Compound & Symmetry & System & Method & Remark & Electron affinity [eV] \\
\hline
(11$\bar{2}$0)-oriented ordered Cd$_{0.5}$Hg$_{0.5}$O surface & R$\bar{3}$m & 5.2 Å thick layer & SOGGA & - & 4.24 \\
BaCdS2 & Pnma & (001) surface, 20.7 Å film & TASK & - & 3.38 \\
(001)-oriented tetragonal yttrium orthoniobate surface & I4$_{1}$/a & 5.4 Å thick layer & r2SCAN+D3(BJ) & - & 2.82 \\
(11$\bar{2}$0)-oriented AgBr$_{3}$ surface & R$\bar{3}$m & 4.2 Å thick layer & SCAN & - & 5.21 \\
Zr2N2O & I4/mmm & (101) surface, 7.5 Å film & DFT-PBEsol & - & 2.77 \\
(100)-oriented ordered CdSn$_{0.5}$Si$_{0.5}$P$_{2}$ surface & I$\bar{4}$ & 5.8 Å thick layer & DFT-HSE06 & - & 3.61 \\
(100)-oriented K$_{2}$HOBr surface & P2$_{1}$/m & 6.3 Å thick layer & DFT-PBEsol & - & 1.14 \\
(100)-oriented ordered InAs$_{0.2}$Sb$_{0.8}$ surface & Imm2 & 9.1 Å thick layer & DFT-HSE06 & - & 3.65 \\
WMoS2Se2 & P2/m & sheet, 3 layers & HISS+SOC & doubtful & 4.40 \\
Mg2Sc2MnS6 & - & (110) film, about 10 Å thick (on the ordered crystal's own axes) & HISS & - & 3.36 \\
CsK2CdF5 & Immm & (010) surface, 9.6 Å film & DFT-HSE06 & - & 2.68 \\
HgZn3Te4 & Cm & (010) surface, 4.4 Å film & DFT-HSE06 & - & 3.04 \\
ordered SnS$_{1.6}$Se$_{0.4}$ & C2/m & atomically thin sheet, 2-layer slab & r2SCAN+D3(BJ)-ATM & - & 5.20 \\
YAgSSe & R-3m & (10-11) surface, 11.2 Å film & DFT-PBEsol & - & 3.85 \\
(010)-oriented MnSnSb$_{2}$O$_{8}$ surface & Cmmm & 10.2 Å thick layer & DFT-HSE06 & not the ground state; doubtful & 5.82 \\
(001)-oriented CsAlSe$_{2}$ surface & C2/c & 11.1 Å thick layer & MVS & - & 1.83 \\
Ag2SnS2Te & Cmc21 & (100) surface, 12.3 Å film & DFT-HSE06 & - & 3.94 \\
RbHS & R3m & (11-20) surface, 12.9 Å film & HSE12s & - & 1.43 \\
molybdenum dioxydichloride (MoO$_{2}$Cl$_{2}$) & Cc & atomically thin sheet, 1-layer & HISS & - & 5.85 \\
(11$\bar{2}$0)-oriented KAsSeO$_{6}$ surface & P312 & 7.3 Å thick layer & DFT-PBEsol & - & 5.17 \\
cesium hexafluoroiodate(V) (CsIF$_{6}$) & R$\bar{3}$ & (11$\bar{2}$0) facet, 4.1 Å thick layer & AM05 & - & 3.52 \\
Li2BaSrBi2 & P-3m1 & (11-20) surface, 4.9 Å film & DFT-r2SCAN & - & 2.37 \\
(010)-oriented AgCdInS$_{3}$ surface & Cm & 4.1 Å thick layer & HISS & - & 3.59 \\
(110)-oriented AgInHfS$_{3}$ surface & Cmcm & 3.5 Å thick layer & BLYP & - & 4.29 \\